LAK on r2SCAN geometries gives an O atom (bonded to 3 In; 2.95 Å from the defect) at an O vacancy holding one H (charge +1; as H on metal; the missing O was bonded to 1 In, 2 Ga and 1 Zn; nearest metals Ga at 1.9 Å, In at 2.4 Å, Zn at 2.5 Å, Ga at 2.6 Å and Ga at 3.5 Å) in amorphous In-Ga-Zn oxide (In:Ga:Zn = 3:2:1) (remark: such values missed their lab check; a learned potential made the glass) a quadrupole coupling C_Q of ¹⁷O of 4.66 MHz. HSE06 on r2SCAN geometries gives an O atom (bonded to 2 In and 2 Zn; 2.65 Å from the defect) at an O vacancy (charge +2; the missing O was bonded to 1 In and 3 Zn; nearest metals Zn at 1.7 Å, Zn at 1.9 Å, Zn at 2.5 Å, In at 2.7 Å and Zn at 3.3 Å) in amorphous InZnO_x (In/Zn = 1/5) (remark: such values missed their lab check; a learned potential made the glass; includes a lasting rearrangement of the glass) a quadrupole coupling C_Q of ¹⁷O of 1.88 MHz. r2SCAN meta-GGA gives an O atom (bonded to 3 In and 1 Zn at 2.11 to 2.22 Å) in amorphous InZnO_x (In/Zn = 2/1) (quenched, defect-free, sample ID 7) (remark: such values missed their lab check; a learned potential made the glass) a quadrupole coupling C_Q of ¹⁷O of 2.85 MHz and a field-gradient asymmetry η of 0.74. r2SCAN meta-GGA predicts that an O atom (bonded to 1 Ga and 2 Zn at 1.82 to 1.91 Å) in amorphous In-Ga-Zn oxide (In:Ga:Zn = 1:1:2) (defect-free, quenched sample 8) (remark: such values missed their lab check; a learned potential made the glass) has a quadrupole coupling C_Q of ¹⁷O of 4.42 MHz and a field-gradient asymmetry η of 0.41. r2SCAN meta-GGA predicts that an O atom (bonded to 2 In and 1 Ga; 2.54 Å from the defect) at an O vacancy (charge +2; the missing O was bonded to 1 In and 2 Ga; nearest metals In at 2.4 Å, Ga at 2.5 Å, Ga at 2.6 Å, Ga at 2.8 Å and Ga at 3.2 Å) in amorphous InGaO_x (In/Ga = 1/2) (remark: such values missed their lab check; a learned potential made the glass; includes a lasting rearrangement of the glass) has a quadrupole coupling C_Q of ¹⁷O of 4.22 MHz and a field-gradient asymmetry η of 0.53. HSE06 on r2SCAN geometries gives an O atom (bonded to 1 In and 2 Ga; 2.21 Å from the defect) at an O vacancy (charge +2; the missing O was bonded to 1 In and 2 Ga; nearest metals Ga at 1.9 Å, Ga at 2.3 Å, In at 2.5 Å, In at 3.0 Å and Ga at 3.2 Å) in amorphous In-Ga-Zn oxide (In:Ga:Zn = 2:3:1) (remark: such values missed their lab check; a learned potential made the glass) a quadrupole coupling C_Q of ¹⁷O of 5.70 MHz. LAK on r2SCAN geometries gives an O atom (neighbours In at 2.08 Å (which has 5 O), In at 2.11 Å (5 O), In at 2.18 Å (6 O); 2.24 Å from the defect) at an O vacancy (charge +2; the missing O was bonded to 3 In; nearest metals In at 2.2 Å, In at 2.3 Å, In at 2.5 Å, In at 3.4 Å and In at 3.4 Å) in amorphous InGaO_x (In/Ga = 2/1) (remark: such values missed their lab check; a learned potential made the glass) a quadrupole coupling C_Q of ¹⁷O of 5.17 MHz and a field-gradient asymmetry η of 0.29. r2SCAN meta-GGA gives an O atom (bonded to 1 In and 2 Ga at 1.86 to 2.07 Å) in amorphous InGaO_x (In/Ga = 1/5) (quenched, defect-free, sample ID 4) (remark: such values missed their lab check; a learned potential made the glass) a quadrupole coupling C_Q of ¹⁷O of 5.62 MHz and a field-gradient asymmetry η of 0.48. r2SCAN meta-GGA gives an O atom (bonded to 2 In and 2 Zn; 4.00 Å from the defect) at an O vacancy holding one H (charge -1; as H on metal; the missing O was bonded to 1 Ga and 2 Zn; nearest metals Ga at 1.6 Å, Zn at 1.7 Å, Zn at 2.3 Å, Zn at 3.1 Å and Zn at 3.2 Å) in amorphous indium gallium zinc oxide with an atomic ratio of In:Ga:Zn = 1:1:4 (remark: such values missed their lab check; a learned potential made the glass; metals trap two of the electrons, and in HSE06 such forms are almost never as stable as charge +1) a quadrupole coupling C_Q of ¹⁷O of 3.67 MHz and a field-gradient asymmetry η of 0.55. r2SCAN meta-GGA gives an O atom (bonded to 1 Ga and 3 Zn at 1.97 to 2.05 Å) in amorphous indium gallium zinc oxide with an atomic ratio of In:Ga:Zn = 1:3:6 (quenched, defect-free, sample ID 7) (remark: such values missed their lab check; a learned potential made the glass) a quadrupole coupling C_Q of ¹⁷O of -2.18 MHz and a field-gradient asymmetry η of 0.57. HSE06 on r2SCAN geometries predicts that an O atom (bonded to 1 In and 3 Zn; to 1 In and 2 Zn without the defect; 3.61 Å from the defect) at an O vacancy with two H 4.1 and 4.2 Å away (charge 0; as two H on metals; the missing O was bonded to 4 In; the metals nearest to the vacant site are In at 2.3 Å, In at 2.6 Å, In at 2.6 Å, In at 2.8 Å and Zn at 3.0 Å) in amorphous In-Zn oxide (In:Zn = 1:2) (remark: such values missed their lab check; a learned potential made the glass) has a quadrupole coupling C_Q of ¹⁷O of -1.33 MHz. r2SCAN meta-GGA gives an O atom (bonded to 2 Ga and 1 Zn; 3.24 Å from the defect) at an O vacancy holding two H (charge 0; as two H on metals; the missing O was bonded to 1 Ga and 3 Zn; nearest metals Ga at 1.8 Å, Zn at 2.1 Å, Zn at 2.2 Å, Zn at 3.1 Å and Zn at 3.2 Å) in amorphous GaZnO_x (Ga/Zn = 1/2) (remark: such values missed their lab check; a learned potential made the glass; includes a lasting rearrangement of the glass) a quadrupole coupling C_Q of ¹⁷O of 5.74 MHz and a field-gradient asymmetry η of 0.46.